{"compound": "Ge4Te3S", "space_group": "R3m", "method": "HSE06 hybrid DFT", "remark": "doubtful: it includes the strain energy of another functional's geometry", "mixing energy relative to GeTe and GeS in the R3m structure [meV atom⁻¹]": 11.85}
{"compound": "ordered GeTe0.5S0.5", "space_group": "Pm", "method": "HSE06 hybrid DFT", "remark": "doubtful: it includes the strain energy of another functional's geometry", "mixing energy relative to GeTe and GeS in the R3m structure [meV atom⁻¹]": -45.63}